Calculations on ruthenium monoboride (RuB) (space group P6₃/mmc) with r2SCAN+SOC yield a V/N of 10.1 A^3/atom.
Calculations on Zn₆S₅Se (space group Pmm2) with DFT (r2SCAN) yield a V/N of 20.1 A^3/atom.
With revTPSS, we obtain for CaSnS₃ (space group R-3c) a V/N of 23.2 A^3/atom.
With DFT (PBEsol), we obtain for Ti₃Mn₂Fe (space group P4/mmm) a V/N of 12.6 A^3/atom.